Calculated properties

Formula & System & Method & Remark & C_Q (e²qQ/h) of ⁶⁷Zn [MHz] \\
\hline
amorphous InGaZnO4 (cooled at 270 K/ps) & Zn atom (bonded to 4 O; 3.20 Å from the defect) at an O vacancy holding one H (charge +1; as H on metal; the missing O was bonded to 1 In and 2 Ga; nearest metals Ga at 1.8 Å, Ga at 2.0 Å, In at 2.5 Å, In at 3.2 Å and Zn at 3.2 Å) & HSE06 on r2SCAN geometries & such values missed their lab check; a learned potential made the glass; includes a lasting rearrangement of the glass & -24.6 \\